DFT results

compound	symmetry	functional	remark	result
rhombohedral SrCO3	R3m, no. 160	PBEsol	-	elastic Debye temperature 406.2 K
ZrGe2O6	P-31m	HSE06	-	calculated smallest direct gap 5.499 eV
BeS	P42/mnm	r2SCAN	-	lowest optical phonon at the zone centre (negative if imaginary) 72.99 cm⁻¹; mean lattice thermal conductivity at 300 K 67.19 W/(m K); lattice thermal conductivity across the c axis at 300 K 53.08 W/(m K); lattice thermal conductivity along the c axis at 300 K 95.41 W/(m K); mean lattice thermal conductivity at 300 K with a single isotope of each element 70.21 W/(m K)
tetragonal Nb4Rh4Ga2BiSb	I-4, no. 82	PET-MAD-S 1.6 (machine-learned potential)	-	formation energy -0.48 eV/atom
cubic K2NaZnF6	Fm-3m, no. 225	WC	-	calculated band gap 0.00 eV
tetragonal AuMn2Zn	I-4m2, no. 119	MACE-MPA-0 (machine-learned potential)	not the ground state	formation energy 0.04 eV/atom
rhombohedral CrZnSn2O6	R3, no. 146	LDA	doubtful: it includes the strain energy of another functional's geometry	formation energy -1.70 eV/atom
trigonal ZnSiN2	P3m1, no. 156	LDA+U	-	hole mass (harmonic mean over directions) 0.736 m_e